O on As's site with added H near the interface of Al2O3 on As-terminated In0.5Ga0.5As(001) (4.4 Å deep in In0.5Ga0.5As, interface 1, top As-terminated In0.5Ga0.5As(001)/Al2O3 interface) was studied in TASK (remark: one site in one model; a metastable level in HSE06; its depth differs with its charge; the same calculation in HSE06 missed its lab check), where its transition level above valence band of In0.5Ga0.5As (+2/+1) equals 0.06 eV.